Calculated properties

When Hf2ZrN (Cmmm, orthorhombic) is calculated with DFT-r2SCAN, the share of sunlight that a flat surface absorbs is 46 %, the plasmonic quality −ε1/ε2 at 633 nm is 0.01, the reflectance at 633 nm is 56 % and the share of daylight that a film 10 nm thick passes is 24 %.

We ran DFT-r2SCAN on CaPd (Cmcm) and found that its share of sunlight that a flat surface absorbs is 43 %, its plasmonic quality −ε1/ε2 at 633 nm is 0.50, its reflectance at 633 nm is 58 % and its transmittance of daylight through a film 10 nm thick is 40 %.

When RaInSn4 (P6/mmm, hexagonal) is calculated with r²SCAN+rVV10, the share of sunlight that a flat surface absorbs is 29 %, the plasmonic quality −ε1/ε2 at 633 nm is 0.52, the reflectance at 633 nm is 68 %, the transmittance of daylight through a film 10 nm thick is 23 %, the contrast of the reflectance between polarisations at 633 nm is 31 points and the ratio of the second-greatest to the greatest of the three principal plasma energies is 1.

We ran DFT-r2SCAN on SrPd2In2 (I4/mmm) and found that its share of sunlight that a flat surface absorbs is 32 %, its plasmonic quality −ε1/ε2 at 633 nm is 0.95, its reflectance at 633 nm is 69 % and its transmittance of daylight through a film 10 nm thick is 47 %.

We ran r²SCAN+rVV10 on Zr2NCl2 (P-3m1, trigonal) and found that its share of sunlight that a flat surface absorbs is 49 %, its plasmonic quality −ε1/ε2 at 633 nm is 0.00 and its reflectance at 633 nm is 52 %.

When Mg5Hg3 (P63/mcm, hexagonal) is calculated with DFT-r2SCAN, the share of sunlight that a flat surface absorbs is 19 %, the plasmonic quality −ε1/ε2 at 633 nm is 1.17, the reflectance at 633 nm is 79 %, the transmittance of daylight through a film 10 nm thick is 18 %, the contrast of the reflectance between polarisations at 633 nm is 2 points and the ratio of the second-greatest to the greatest of the three principal plasma energies is 0.90.

We ran r²SCAN+rVV10 on Y2HS2 (P63/mmc, hexagonal) and found that its share of sunlight that a flat surface absorbs is 64 %, its plasmonic quality −ε1/ε2 at 633 nm is 0.00 and its reflectance at 633 nm is 28 %.

When 1T-tantalum ditelluride (P-3m1, trigonal) is calculated with r²SCAN+rVV10, the share of sunlight that a flat surface absorbs is 57 %, the plasmonic quality −ε1/ε2 at 633 nm is 0.00 and the reflectance at 633 nm is 38 %.

We ran DFT-r2SCAN on Ca2PtIn (Fm-3m, cubic) and found that its share of sunlight that a flat surface absorbs is 28 %, its plasmonic quality −ε1/ε2 at 555 nm is 1.54, its reflectance at 555 nm is 68 %, its transmittance of daylight through a film 10 nm thick is 60 % and its contrast of the reflectance between polarisations at 555 nm is 0 points.

We ran r²SCAN+rVV10 on BaNiSb3 (Pm-3m) and found that its share of sunlight that a flat surface absorbs is 32 %, its plasmonic quality −ε1/ε2 at 633 nm is 0.73, its reflectance at 633 nm is 65 %, its transmittance of daylight through a film 10 nm thick is 35 %, its contrast of the reflectance between polarisations at 633 nm is 0 points and its ratio of the second-greatest to the greatest of the three principal plasma energies is 1.

When MgCuAl2 (Cmcm, orthorhombic) is calculated with DFT-r2SCAN, the share of sunlight that a flat surface absorbs is 31 %, the plasmonic quality −ε1/ε2 at 300 nm is 1.80, the reflectance at 300 nm is 76 %, the transmittance of daylight through a film 10 nm thick is 13 %, the contrast of the reflectance between polarisations at 300 nm is 6 points and the ratio of the second-greatest to the greatest of the three principal plasma energies is 0.98.

When Cu2GeTe3 (Imm2) is calculated with DFT-r2SCAN, the share of sunlight that a flat surface absorbs is 64 %, the plasmonic quality −ε1/ε2 at 633 nm is 0.00, the reflectance at 633 nm is 31 % and the transmittance of daylight through a film 10 nm thick is 44 %.

When LiGe (I41/amd, tetragonal) is calculated with DFT-r2SCAN, the share of sunlight that a flat surface absorbs is 38 %, the plasmonic quality −ε1/ε2 at 633 nm is 0.00, the reflectance at 633 nm is 56 %, the transmittance of daylight through a film 10 nm thick is 17 %, the contrast of the reflectance between polarisations at 633 nm is 11 points and the ratio of the second-greatest to the greatest of the three principal plasma energies is 1.

We ran DFT-r2SCAN on ThRe2SiC (Cmcm, orthorhombic) and found that its share of sunlight that a flat surface absorbs is 43 %, its plasmonic quality −ε1/ε2 at 450 nm is 0.00, its reflectance at 450 nm is 47 % and its contrast of the reflectance between polarisations at 450 nm is 7 points.

When BaBi2Sb (P4/mmm, tetragonal) is calculated with DFT-r2SCAN, the share of sunlight that a flat surface absorbs is 24 %, the plasmonic quality −ε1/ε2 at 633 nm is 1.32, the reflectance at 633 nm is 77 %, the transmittance of daylight through a film 10 nm thick is 30 % and the contrast of the reflectance between polarisations at 633 nm is 4 points.

When AlB2-type WB2 (P6/mmm) is calculated with DFT-r2SCAN, the share of sunlight that a flat surface absorbs is 20 %, the plasmonic quality −ε1/ε2 at 450 nm is 1.73, the reflectance at 450 nm is 82 % and the contrast of the reflectance between polarisations at 450 nm is 8 points.

When CaSn4 (I4/m, tetragonal) is calculated with DFT-r2SCAN, the share of sunlight that a flat surface absorbs is 25 %, the plasmonic quality −ε1/ε2 at 532 nm is 0.76, the reflectance at 532 nm is 75 %, the transmittance of daylight through a film 10 nm thick is 12 %, the contrast of the reflectance between polarisations at 532 nm is 13 points and the ratio of the second-greatest to the greatest of the three principal plasma energies is 0.71.

When Hg3O (P-1, triclinic) is calculated with r²SCAN+rVV10, the share of sunlight that a flat surface absorbs is 47 %, the plasmonic quality −ε1/ε2 at 633 nm is 0.01, the reflectance at 633 nm is 56 %, the transmittance of daylight through a film 10 nm thick is 20 %, the contrast of the reflectance between polarisations at 633 nm is 30 points and the ratio of the second-greatest to the greatest of the three principal plasma energies is 0.72.

When OsO2Cl (P4/mmm) is calculated with DFT-r2SCAN, the share of sunlight that a flat surface absorbs is 20 % and the transmittance of daylight through a film 20 nm thick is 41 %.

When zirconium diarsenide (ZrAs2) (Pnma, orthorhombic) is calculated with r²SCAN+rVV10, the share of sunlight that a flat surface absorbs is 48 %, the plasmonic quality −ε1/ε2 at 633 nm is 0.00, the reflectance at 633 nm is 49 %, the transmittance of daylight through a film 10 nm thick is 19 % and the contrast of the reflectance between polarisations at 633 nm is 1 points.